{"formula": "Ti(HBr)NBr₂* dissociation into TiNBr₂* and HBr* on the N/Ti-terminated TiN(100) surface", "xc": "RPBE//rev-vdW-DF2", "remark": "a bond is so stretched that an adsorbate may be little more than its pieces; freeing the products takes more than this barrier; a reactant or product has no intact minimum; the top lies below the separated reactants or products", "activation barrier from the adsorbed reactant [eV]": -0.05}